First-principles data

Formula	Symmetry	Theory	Formation energy from the elements [eV atom⁻¹]
BeZn₄S₃Se₂	R3m	r2SCAN	-0.93